DFT results

Task: estimate the DFT (PBEsol) result for Li₅NCl₂ (space group R3̄m) (-0.75% axial strain in the [11̄00] direction).
Answer: static k value 10.0

Task: estimate the GW (G0W0 from PBE) result for ordered Ga₀.₇₅Al₀.₂₅As (space group Amm2) (at 2 GPa).
Answer: calculated bandgap energy 1.35 eV
In the lab, Ga0.75Al0.25As (alloy, F-43m) shows a band gap of 1.81 eV (film, 300 K, direct, reflectivity).

Task: estimate the RPBE result for AuAg₃In₄ (space group P3m1).
Answer: electronic density of states near the Fermi level (within about 0.2 eV) 0.314 states/eV per atom

Task: estimate the DFT (PBE) result for Sn3C2Ge (space group P3m1) (at 8 GPa).
Answer: average volume per atom 18.6 Å³ per atom

Q: What does PBE+U give for EuFe₆Co₆B₆ (space group R3̄m)?
A: The length of lattice vector a is 9.514 Å and the c is 7.485 Å.

Q: What does DFT (PBEsol) give for MnNiCoPd (space group P4mm)?
A: The total magnetic moment per atom is 1.61 μ_B/atom.

Q: What does PBE0 give for ScYSi₂O₇ (space group C2)?
A: The calculated direct band gap is 7.572 eV.

Task: estimate the GFN1-xTB (tight binding) result for ordered Si₀.₅Ge₀.₅ (space group R3m) (-0.5% isotropic strain within the (112̄0) plane) (remark: doubtful: the gap is so narrow that the bands may be inverted).
Answer: directional harmonic mean hole mass ⟨1/m_h*⟩⁻¹ 0.171 mₑ